Simulation summary

Task: estimate the HSE06 result for HfZrIrNi (F-43m).
Answer: calculated band gap 0.00 eV

Q: What does r2SCAN give for a slab cut parallel to the (001) plane of Hf<sub>2</sub>Pd<sub>2</sub>Au (about 10 Å thick (on the ordered crystal's own axes), with Ni for the outermost Au)?
A: The calculated band gap is 0.00 eV.

Task: estimate the r2SCAN result for Li<sub>2</sub>ReI<sub>6</sub> (P-31m, no. 162) (remark: not the ground state).
Answer: calculated band gap 1.15 eV

Task: estimate the HSE06 result for PbTe<sub>2</sub>(100) surface (I4/mcm, no. 140) (10.3 Å film) (remark: doubtful).
Answer: calculated band gap 0.24 eV

Task: estimate the HSE06 result for a (100) film of LaIr2Al2 (about 8 Å thick (on the ordered crystal's own axes), with Ga for the outermost Al).
Answer: calculated band gap 0.00 eV

Q: What does HSE06 give for the (100) surface of LaRh2Si2N (I4/mmm) (6.0 Å film)?
A: The calculated band gap is 0.00 eV.

Q: What does HSE06 give for η-Mn<sub>3</sub>N<sub>2</sub>(110) surface (7.9 Å film) (remark: not the ground state)?
A: The calculated band gap is 0.00 eV.

Q: What does HSE03 give for Ni<sub>4</sub>AgAl<sub>5</sub>(110) surface (P4/mmm, no. 123) (8.1 Å film)?
A: The calculated band gap is 0.00 eV.

Task: estimate the r²SCAN+D3(BJ) result for ZrPtSSe<sub>3</sub> (Cm, no. 8).
Answer: calculated band gap 0.46 eV

Task: estimate the HSE06 result for YPd<sub>3</sub>Au<sub>4</sub>(100) surface (I4/mmm, no. 139) (8.1 Å film).
Answer: calculated band gap 0.00 eV

Q: What does r2SCAN give for ordered Zr<sub>0.5</sub>Ti<sub>0.5</sub>PtSi (R3m, no. 160)?
A: The calculated band gap is 1.32 eV.

Q: What does HISS give for ordered LiBr<sub>0.5</sub>I<sub>0.5</sub>(010) surface (Cm, no. 8) (10.8 Å film)?
A: The calculated band gap is 5.87 eV.